DFT results

When ZrCu (space group P4/nmm) is calculated with r2SCAN meta-GGA, the density of states within about 0.2 eV of the Fermi energy is 0.554 states/eV per atom and the average Fermi velocity is 4.961 10⁵ m/s. We ran PW91 on Li2TiWO6 (space group R3) and found that its computed bandgap energy is 3.6 eV. We ran DFT-LDA on alpha-GaAsO4 (space group P3_121) (-1.5% (11-20) biaxial strain) and found that its average electron effective mass is 0.45 m_0. We ran PET-OMAD-S (machine-learned potential) on delafossite CuRhO2 (+1.2% (0001) biaxial strain) (remark: without LO-TO splitting) and found that its highest-frequency Γ mode without LO–TO splitting is 695 1/cm. We ran GW (G0W0 from PBE) on Al3As2Sb (space group P3m1) (under uniaxial strain of -0.75% in the [0001] direction) and found that its computed minimum direct energy gap is 1.348 eV. When Zn2GeSiN4 (space group P2_1) is calculated with MACE-MPA-0 (machine-learned potential), the volume per atom is 11 Å3/atom. When W3MoS2Se6 (space group P3m1) (-3% strain along the [1-100] axis, no transverse cell relaxation) is calculated with HSE06@PBE, the computed bandgap energy is 1.1 eV. When Ge4WPbO8 (space group P2/m) (on the lattice of Ge4WSnO8) is calculated with LAK, the density of states within about 0.4 eV of the Fermi energy is 0.222 states/eV per atom. When Pd2SiGe (space group Pmc2_1) is calculated with SevenNet-0 (machine-learned potential), the volume per atom is 16 Å3/atom. When ReRu9 (space group P-6m2) is calculated with MACE-MPA-0 (machine-learned potential), the volume per atom is 14 Å3/atom. When GeSi3O8 (space group P3) (-1% biaxial strain in the (0001) plane) is calculated with r2SCAN meta-GGA, the unit-cell edge length a is 5.015 Å, the c lattice constant is 8.747 Å, the mass density is 2.483 g/cm^3, the ⟨d_NN⟩ is 1.618 Å, the minimum distance from O to its nearest neighbors is 1.602 Å and the distance from oxygen to the furthest atom in its first coordination sphere is 1.733 Å. When PbSi7 (space group Pm) is calculated with DFT (PBEsol), the formation energy is 0.2 eV atom⁻¹.